## YSc$_3$B$_4$O$_{12}$ (10$\bar{1}$1) surface in R32, terminated by 2 O over Sc, from the bulk band edges
HSE06 results
ionization energy: 8.10 eV

## MnZnS$_2$ (10$\bar{1}$0) surface in P3m1, terminated by MnS over ZnS, from the bulk band edges
HSE06 results
ionization energy: 6.47 eV

## Cr$_2$NiSe$_4$ (20$\bar{1}$) surface in C2/m, terminated by Se over Cr
r2SCAN results
outer atoms move out from slab middle (Se): 0.03 Å

## alpha-quartz SiO2 in P3221, Al on Si's site next to N on O's site
PBE0 results
remark: the host may rearrange around Al_Si–N_O(+2)
transition level above valence band (+2/+1): 1.04 eV

## NdP in Fm-3m, (111) surface, ending in half a plane of P over Nd
r2SCAN results
outer atoms move out from slab middle (P): -0.27 Å

## melilite CoSr$_2$Si$_2$O$_7$ (110) surface, terminated by SiO over 2 O, from the bulk band edges
r2SCAN+U results
electron affinity: 1.88 eV

## ordered Mg$_{0.25}$Cd$_{0.75}$Te in Amm2, fluorine substitutional on tellurium, Wyckoff site 2b, x = 0.5, y = 0, z = 0.12
HSE06 results
transition level above valence band (+1/-1): 1.52 eV
transition level below conduction band (+1/-1): 0.40 eV

## Li$_3$BS$_3$ in Pnma, phosphorus substitutional on sulfur, Wyck. 4c, x/a = 0.3, y/b = 0.25, z/c = 0.16
HSE06 results
transition level above valence band (+2/+1): 0.45 eV
transition level below conduction band (+2/+1): 3.68 eV
transition level above valence band (+1/0): 1.41 eV
transition level below conduction band (+1/0): 2.73 eV
transition level above valence band (0/-1): 2.09 eV
transition level below conduction band (0/-1): 2.05 eV

## CaMg2Au in Cmcm, (010) surface, ending in Ca over 2 Mg
r2SCAN results
outer atoms move out from slab middle (Ca): -0.12 Å

## CsCl-type IrGa in Pm-3m, (100) surface, ending in half a plane of Ga over Ir
r2SCAN results
surface energy: 1.42 J/m2

## Fe$_4$U$_3$Ge$_4$ (100) surface in Immm, terminated by Fe4U3Ge4 over Fe4U3Ge4
r2SCAN results
tensile surface stress averaged over directions: 1.8 N/m

## Cu$_2$La$_2$O$_5$ (001) surface in C2/c, terminated by Cu over CuO$_2$, from the bulk band edges
HSE06 results
ionization energy: 5.44 eV

## ZnCu$_2$SiTe$_2$S$_2$ (110) surface in C2, terminated by a half-occupied layer of Zn over Te, from the bulk band edges
HSE06 results
electron affinity: 3.14 eV

## B4 ZnO, defect pair of a lithium substitutional on zinc and a nitrogen substitutional on oxygen
HSE06 results
remark: Li_Zn probably holds its hole too weakly here
binding energy (positive if they attract) (Li_Zn(-1) + N_O(0) → Li_Zn–N_O(-1)): 0.28 eV

## 4H-SiC in P6$_3$mc, defect pair of an arsenic substitutional on silicon and a chlorine substitutional on carbon
HSE06 results
remark: shallow levels aren't counted
lowest stable charge: -1 e

## Zn$_x$Sn$_{1-x}$Se (x = 0.743) in F$\bar{4}$3m, random substitutional alloy
r2SCAN results
remark: The cell didn't keep the structure that is given, since its atoms moved up to 1.4 Å from their sites and it was strained by 7%, so its values are those of a distorted form
mean lengths of the given structures bonds (Zn–Se): 2.48 Å
mean lengths of the given structures bonds (Sn–Se): 2.88 Å

## Al$_4$Ti$_3$C$_6$ (10$\bar{1}$1) surface in R$\bar{3}$m, terminated by C over Ti and Al
r2SCAN results
tensile surface stress averaged over directions: 0.2 N/m

## Hf$_3$Ba$_2$O$_8$ in C2/m, interstitial hafnium, in the growth environment that most promotes this defect
r2SCAN with HSE06 band edges results
remark: further charges may be stable
formation energy with Fermi level at valence band top (charge +4): -13.96 eV
formation energy with Fermi level at valence band top (charge +3): -10.01 eV
formation energy with Fermi level at valence band top (charge +2): -5.16 eV

## 2H-WSe$_2$, defect pair of a niobium substitutional on tungsten and a phosphorus substitutional on selenium
HSE06 results
transition level above valence band (0/-1): 0.18 eV
transition level below conduction band (0/-1): 1.27 eV
transition level above valence band (-1/-2): 0.64 eV
transition level below conduction band (-1/-2): 0.81 eV

## B2 RuTi (100) surface, terminated by Ru over Ti and, on the other side, terminated by Ti over Ru
r2SCAN results
mean surface energy: 3.20 J/m²
mean tensile surface stress averaged over directions: 2.0 N/m

## scheelite-type VYO$_4$ (001) surface, terminated by 2 O over YV, from the bulk band edges
r2SCAN results
electron affinity: 4.40 eV

## Nb3As in P42/n, (001) surface, ending in Nb (out of NbAs) over As (out of NbAs) and 2 Nb
r2SCAN results
surface energy: 2.19 J/m2

## CuAu-type In$_{0.5}$Ga$_{0.5}$As, silicon substitutional on gallium
r2SCAN+rVV10 with HSE06 band edges results
transition level above valence band (+1/0): 0.70 eV
transition level below conduction band (+1/0): 0.00 eV

## HgCuSCl (001) surface in Pmma, terminated by Cl over Cu$_2$Hg, from the bulk band edges
HSE06 results
electron affinity: 4.44 eV

## Nb$_2$O$_5$ in P1, fluorine substitutional on oxygen, crystallographic site 1a located at 0.86, 0.31, 0.41
DD-RSH-CAM results
remark: further charges may be stable
transition level above valence band (+1/0): 3.25 eV
transition level below conduction band (+1/0): 0.78 eV

## ordered Mg$_{0.5}$Zn$_{0.5}$Se (110) surface in Pmn2$_1$, terminated by MgZnSe$_2$ over MgZnSe$_2$, from the bulk band edges
HSE06 results
ionization energy: 6.58 eV

## NbCaO$_4$ in P$\bar{1}$, V$_{\mathrm{Ca}}$ migration, ion charge: 2, path: the easiest
HSE06 on a learned potential's paths results
migration barrier: 1.49 eV

## PdTi$_2$C (10$\bar{1}$0) surface in P6$_3$/mmc, terminated by Pd (out of Ti$_2$Pd) over 2 Ti (out of Ti$_2$Pd) and 2 C
r2SCAN results
surface energy: 1.97 J/m2

## Sr3Ir2C in C2/c, (131) surface, ending in Sr3Ir2C over Sr3Ir2C
r2SCAN results
outer atoms move out from slab middle (C): -0.17 Å

## GaNi$_2$Ti$_2$Sb (001) surface in I$\bar{4}$2d, terminated by a half-occupied layer of Ni over Ti, from the bulk band edges
HSE06 results
electron affinity: 3.82 eV

## T-La2CuO4 in I4/mmm, (101) surface, ending in CuO over O, from the bulk band edges
r2SCAN results
electron affinity: 3.79 eV

## K3(CO3)F in R-3c, Ho on K's site
DD-RSH-CAM results
remark: further charges may be stable; 4f levels left out
transition level above valence band (+2/0): 6.98 eV
transition level below conduction band (+2/0): 2.27 eV